Calculated properties

DFT-PBEsol gives randomly placed interstitial B atoms in RuAl (space group Pm-3m) (6.1 per 100 lattice sites) a shortest distance from B to the nearest B of 3.01 Å, a shortest distance from B to the nearest Al of 1.96 Å, a shortest distance from B to the nearest Ru of 1.98 Å, a shortest distance from Al to the nearest Al of 2.42 Å, a shortest distance from Al to the nearest Ru of 2.38 Å and a shortest distance from Ru to the nearest Ru of 2.83 Å.